{"formula": "Ti4Co3", "sg": "R-3", "xc": "PBEsol+DMFT", "maximum long-time d-shell magnetic moment in the paramagnetic phase [Bohr magnetons]": 0.414, "largest instantaneous d-shell magnetic moment [Bohr magnetons]": 1.722}
{"formula": "Y3TaO7", "sg": "P-1", "case": "substitutional S on the O site (site 4 of 7), 1 in 28", "xc": "DD-RSH-CAM", "calculated largest energy gap near the Fermi level [eV]": 5.489, "calculated HOMO-LUMO energy gap ΔE_HL [eV]": 5.489}
{"formula": "Ta3Al(001) slab", "sg": "Cmcm", "case": "4.7 Å film", "xc": "PBEsol", "density of states N(E) averaged over approximately E_F ± 0.2 eV [states/eV per atom]": 1.209}
{"formula": "Ti4Cu3O12", "sg": "Im-3", "case": "substitutional Hf on the Ti site, 1 in 8", "xc": "SOGGA11", "density of states N(E) averaged over approximately E_F ± 0.4 eV [states/eV per atom]": 0.334}